{"compound": "Y2ScGaAlN5", "space_group": "Cm", "method": "GGA-PBEsol", "conduction-band effective mass [m_e]": 0.37}
{"compound": "Li2Sr", "space_group": "Fd-3m", "system": "point defect Na_Sr, 1 in 16", "method": "GGA-PBEsol", "lattice constant a [Å]": 9.063, "mean dopant-site bond length (CN = 16) [Å]": 3.770, "ΔV_atom/V_atom [%]": -1.225}
{"compound": "MnP-type CrP", "space_group": "Pnma", "system": "(001) surface, 5.9 Å film", "method": "GGA-PBEsol", "remark": "doubtful", "E_surf [J m-2]": 2.66}
{"compound": "beta-silicon nitride", "system": "point defect Si_i×, 28-atom cell, N-rich", "method": "SevenNet-0 (machine-learned potential)", "formation enthalpy [eV]": 7.19}
{"compound": "Cu3In2AlO6", "space_group": "C2/m", "system": "(100) surface, 10.1 Å film", "method": "GGA-PBEsol", "EA [eV]": 4.62}
{"compound": "FeB-type titanium monosilicide", "system": "point defect B_i×, 32-atom cell, Si-rich", "method": "PET-MAD-S 1.6 (machine-learned potential)", "formation enthalpy [eV]": 1.20}
{"compound": "SnPbGe2Se2S2", "space_group": "P1", "method": "GGA-PBEsol", "mean Pb–neighbor distance (6 nearest neighbors) [Å]": 2.962}
{"compound": "ordered Si0.5Ge2.5N4", "space_group": "R-3m", "method": "PBE+D3(BJ)", "m_h* (harmonic average over directions) [m_e]": 0.780}
{"compound": "TiNbRu4Al2", "space_group": "R-3m", "system": "(10-10) surface, 6.2 Å film", "method": "PET-OMat-S (machine-learned potential)", "E_surf [J m-2]": 2.67}
{"compound": "BaTiNi2Sb2", "space_group": "R3m", "system": "(11-20) surface, 6.4 Å film", "method": "GGA-PBE", "ionization energy [eV]": 3.52}
{"compound": "chalcopyrite silver gallium sulfide(110) surface", "system": "6.0 Å film", "method": "LDA", "EA [eV]": 4.44}
{"compound": "alpha-MoSi2", "space_group": "I4/mmm", "system": "(001) surface, 15.6 Å film", "method": "rVV10", "workfunction [eV]": 4.59, "experimental value": "MoSi2 (I4/mmm): work function 4.5 eV (approximate mid-value of reported values)"}
{"compound": "ordered Hf1.5Zr1.5CN", "space_group": "P1", "system": "point defect Se_N (next to 4 Hf and 2 Zr), 1 in 6", "method": "LDA", "near-Fermi-level density of states (DOS, window half-width ≈ 0.4 eV) [states/eV per atom]": 0.498}
{"compound": "Pd4Co2Si3(010) surface", "space_group": "Amm2", "system": "5.2 Å film", "method": "GGA-PBEsol", "net magnetization [Bohr magnetons per atom]": 0.17}
{"compound": "PtNiGeSi", "space_group": "Pmc21", "method": "r²SCAN", "ΔE_f [eV/atom]": -0.47}
{"compound": "HfAgGa2", "space_group": "P4/mmm", "system": "neutral Hf-on-Ag antisite, 32-atom cell, from the pure elements", "method": "PET-MAD-S 1.6 (machine-learned potential)", "formation enthalpy [eV]": 0.00}